β-Ga2O3 (C2/m), vanadium (V, which isn't a vacancy) on Ga's site, charge +1, spin 1/2, on the Ga site with 6 O at a mean 2.00 Å, about Cs symmetry, nucleus: O with 1 V at 1.87 Å and 2 Ga at 1.89 Å, 1.87 Å from the atom with the most spin
functional: HSE06 hybrid DFT
a_iso(¹⁷O): 6.10 MHz
axial component of the ¹⁷O hyperfine tensor, (A∥ − A_iso)/2: 1.67 MHz
¹⁷O NQCC: 4.83 MHz
quadrupolar asymmetry parameter ηQ: 0.01
N↑ − N↓ in the atom's Voronoi cell: -0.022 electrons
PAW-sphere s spin population of the atom: -0.001 electrons

clean α-Al2O3(0001) slab, F atom (bonded to S; F-S 1.54 Å) of intact adsorbed SF4, surface coverage 0.73 nm⁻²
functional: r2SCAN ΔSCF on r2SCAN+rVV10 geometries
remark: its lab check passed, but had no case like this; partly dissociated, with a bond stretched by over 18%; at best metastable, as a reacted form is lower; less sure, as electrons probably drifted into a level that the hole pulls down
F 1s BE (vs. E_vac of the adsorbate-free surface, one-point calibration to experiment): 693.86 eV

step NH3* + Cl* → NH2* + HCl* on Mo(321) with a preadsorbed Cl coverage of 7.2 nm⁻², 1.11 nm² of surface per periodic cell
functional: rev-vdW-DF2
remark: this method missed its lab check on clean surfaces' barriers; the barrier may be too high, as the path starts above the reactants' lowest state; the layer rearranges into a higher form than its reference, and a lower one may exist
ΔE‡ from the separately adsorbed reactants: 1.96 eV
transition-state energy relative to the separately adsorbed products: 0.62 eV

pre-reaction complex of the gas-phase protolysis W(NH2)Cl5 + NH3 → W(NH2)2Cl4 + HCl, S = 0
functional: PBE0-D3(BJ)//ωB97X-D3(BJ)
remark: not checked against measurements
ΔH_298 with respect to the isolated reactants: -52.5 kJ mol⁻¹